Task: estimate the GGA-PBE result for InGaAs₂ (Cm, No. 8) (+2.4% uniaxial strain along [100], other dimensions held).
Answer: mean distance to the nearest neighbour 2.560 Å, shortest distance from As to its first shell of neighbours 2.506 Å and longest distance from As to its first shell of neighbours 2.731 Å

Q: What does PET-MAD-S 1.6 (machine-learned potential) give for Pb₂ZnSn₂Te₅ (P4mm, No. 99)?
A: The lowest optical phonon at the zone centre (negative if imaginary) is -70.37 cm⁻¹.

Task: estimate the PBE+D3(BJ) result for CdSnCu₂O₄ (C2, No. 5).
Answer: lattice constant a 7.835 Å, lattice constant b 7.961 Å, lattice constant c 7.837 Å, density 5.737 g/cm³, mean distance to the nearest neighbour 2.010 Å and β of the conventional cell 90.19 °

Task: estimate the vdW-DF result for Li₂ScBiS₄ (C2/m, No. 12).
Answer: formation energy -1.43 eV/atom

Task: estimate the GFN1-xTB (tight binding) result for SnSi₃ (P3m1, No. 156) (-1.6% biaxial strain in the (0001) plane).
Answer: energy relative to the unstrained cell 5.863 meV/atom and mean in-plane stress, positive in tension -2.463 GPa

Task: estimate the GGA-PBEsol result for PtPdNi₂Ge₄ (Pm, No. 6) (-2.4% uniaxial strain along [010]).
Answer: longest distance from Pt to its first shell of neighbours 2.932 Å and mean transverse strain 0.969 %

Task: estimate the HSE06@PBE result for In₆TeSe₂S₃ (Cm, No. 8).
Answer: computed smallest direct gap 0.990 eV

Task: estimate the r²SCAN result for stumpflite (PtSb) (+1% biaxial strain in the (0001) plane).
Answer: density of states within about 0.2 eV of the Fermi level 0.432 states/eV per atom, mean Fermi velocity 7.936 10⁵ m/s, energy relative to the unstrained cell 2.906 meV/atom and mean in-plane stress, positive in tension 2.045 GPa